{"formula": "R-3 ZnPtF6(01-12) on P63mc AlN(11-20)", "xc": "r²SCAN+rVV10", "separation work [J/m^2]": 1.40, "shortest interfacial contact distance [Å]": 1.82, "interface dipole [eV]": 1.77}
{"formula": "Zn0.375Cd0.625Se–Hg0.125Zn0.125Cd0.6875Mg0.0625Se heterointerface, pseudomorphic on InP(001)", "xc": "HSE06 + spin-orbit coupling", "CBO (second layer − the first layer) [eV]": -0.270, "VBO (first layer − the second layer) [eV]": -0.0744, "computed Eg(first layer) [eV]": 1.62, "computed Eg(second layer) [eV]": 1.27}
{"formula": "trigonal SrMg2Sb2(0001) on a tetragonal BaSe3(100) substrate", "xc": "r²SCAN+rVV10 with HSE06 band edges", "VBO (film − the substrate) [eV]": 0.915, "CBO (film − the substrate) [eV]": 0.352}
{"formula": "orthorhombic Ca3GeO(001) on a cubic Mg2Si(110) substrate", "xc": "r²SCAN+rVV10 with HSE06 band edges", "VBO (film − the substrate) [eV]": 0.887, "CBO (film − the substrate) [eV]": 0.959}
{"formula": "P63/mmc Al5C3N(0001) on Fm-3m NaI(110)", "xc": "r²SCAN+rVV10", "separation work [J/m^2]": 0.285, "shortest interfacial contact distance [Å]": 3.09, "interface dipole [eV]": 0.0161}
{"formula": "fluorine in nickel at 600 K", "xc": "DFT (r2SCAN)", "free energy of grain boundary segregation [eV]": -1.42, "segregation energy at the most favourable site [eV]": -1.42, "volume increase per atom of solute in solid solution [Å3]": 3.30}
{"formula": "F-43m AlP(100) on I41/amd TiO2(112)", "xc": "r²SCAN+rVV10", "separation work [J/m^2]": 2.09, "shortest interfacial contact distance [Å]": 1.80, "interface dipole [eV]": 1.02}
{"formula": "Fdd2 Y3Ge5(010) on P-3m1 CaCd2P2(0001)", "xc": "r²SCAN+rVV10", "shortest interfacial contact distance [Å]": 2.42, "interface dipole [eV]": 0.292}
{"formula": "SnS on ZrNBr", "xc": "r²SCAN+rVV10 with HSE06 band edges", "CBO (top layer − the bottom layer) [eV]": 1.49}
{"formula": "tetragonal SnO2(110) on a 4H SiC(10-10) substrate", "xc": "r²SCAN+rVV10 with HSE06 band edges", "VBO (film − the substrate) [eV]": -2.14, "CBO (film − the substrate) [eV]": -2.42}
{"formula": "ScAs/GaAs(110) interface", "xc": "DFT (r2SCAN)", "interfacial energy [J/m^2]": 0.747}
{"formula": "amorphous ErScO3 on 4H-SiC", "xc": "r²SCAN with hybrid band edges", "remark": "a learned potential made the glass; 4f levels left out", "hole tunneling barrier [eV]": 2.49}
{"formula": "cubic SrF2(110) on top of tetragonal BaSrTi2O6(110) [perovskite (100)], coincidence cell 2", "xc": "r²SCAN+rVV10", "separation work [J/m^2]": 1.37, "shortest interfacial contact distance [Å]": 2.01, "interface dipole [eV]": -1.14}
{"formula": "Fm-3m K2S(110) on F-43m ScNiBi(110), fit 2", "xc": "r²SCAN+rVV10 with HSE06 band edges", "VBO (film − the substrate) [eV]": -3.09, "CBO (film − the substrate) [eV]": 0.0588}
{"formula": "trigonal CaMg2As2(0001) on a trigonal MgI2(0001) substrate", "xc": "r²SCAN+rVV10 with HSE06 band edges", "VBO (film − the substrate) [eV]": 3.96, "CBO (film − the substrate) [eV]": 1.66}
{"formula": "cubic PrH2(111) on top of antifluorite K2Te(111)", "xc": "r²SCAN+rVV10", "remark": "this method failed a lab check: work of separation", "separation work [J/m^2]": 0.246}
{"formula": "MoSeS/SnS vdW heterojunction", "xc": "r²SCAN+rVV10 with HSE06 band edges", "CBO (top layer − the bottom layer) [eV]": -1.20}
{"formula": "Bi2TeS2", "sg": "R3m", "xc": "r²SCAN+D4", "computed electronic band gap [eV]": 1.01}
{"formula": "cubic double perovskite Ba2YBiO6", "xc": "DFT (r2SCAN)", "rigidity modulus [GPa]": 76, "modulus of elasticity [GPa]": 190}
{"formula": "cubic TiIr3(100)/tetragonal Cu2ZnGeSe4(001) contact", "xc": "r²SCAN+rVV10 with HSE06 band edges", "remark": "this method failed a lab check: a barrier's change between two metals on one substrate", "n-type Schottky barrier [eV]": 0.313, "p-type Schottky barrier [eV]": 0.482}
{"formula": "P4/nmm BaHBr(001) on I41/amd ZrSiO4(110)", "xc": "r²SCAN+rVV10 with HSE06 band edges", "VBO (film − the substrate) [eV]": 2.48, "CBO (film − the substrate) [eV]": 0.0665}
{"formula": "amorphous Nd0.6Hf0.4O1.7 on GaN", "xc": "dielectric-dependent PBE0", "remark": "a learned potential made the glass; 4f levels left out", "computed insulator bandgap Eg [eV]": 5.71}
{"formula": "NaCl-type TmN(100) on top of orthorhombic GaO2H(100)", "xc": "r²SCAN+rVV10", "separation work [J/m^2]": 0.939, "shortest interfacial contact distance [Å]": 1.03, "interface dipole [eV]": -0.695}
{"formula": "orthorhombic V2MoO8(010) on top of cubic Si(110)", "xc": "r²SCAN+rVV10", "separation work [J/m^2]": 2.54, "shortest interfacial contact distance [Å]": 1.68, "interface dipole [eV]": 1.51}
{"formula": "Y5Zr3N8", "sg": "R-3m", "xc": "DFT (r2SCAN)", "formation energy from the elements [eV/atom]": -1.97}
{"formula": "β-In0.5Ga1.5O3/β-Al0.25In0.25Ga1.5O3 on β-In0.5Ga1.5O3(001)", "xc": "a dielectric-dependent hybrid + spin-orbit coupling", "remark": "this method failed a lab check: barrier for holes", "VBO (first layer − the second layer) [eV]": 0.00793}
{"formula": "cubic PbTe(111) on top of hexagonal MoSe2(0001)", "xc": "r²SCAN+rVV10", "separation work [J/m^2]": 0.297, "shortest interfacial contact distance [Å]": 3.30, "interface dipole [eV]": -0.427}
{"formula": "rhombohedral Ni3S2(10-11) on top of tetragonal ZnGeP2(101)", "xc": "r²SCAN+rVV10", "remark": "this method failed a lab check: work of separation", "separation work [J/m^2]": 1.27}
{"formula": "monoclinic Pd7Se2(001)/cubic Cu3TaSe4(100) contact", "xc": "r²SCAN+rVV10 with HSE06 band edges", "remark": "this method failed a lab check: a barrier's change between two metals on one substrate", "n-type Schottky barrier [eV]": 1.23, "p-type Schottky barrier [eV]": 1.16}
{"formula": "ordered Hf0.5Zr0.5", "sg": "P-6m2", "xc": "DFT (r2SCAN)", "net magnetization [μ_B/atom]": 0.00}
{"formula": "hexagonal InN(0001)B on top of monoclinic V2O5(001), coincidence cell 2", "xc": "r²SCAN+rVV10", "shortest interfacial contact distance [Å]": 2.23}
{"formula": "P-3m1 Ni2In3(0001) on Pm-3m LaZn(110), fit 2", "xc": "r²SCAN+rVV10", "separation work [J/m^2]": 2.09, "shortest interfacial contact distance [Å]": 2.67, "contact potential difference [eV]": 1.11}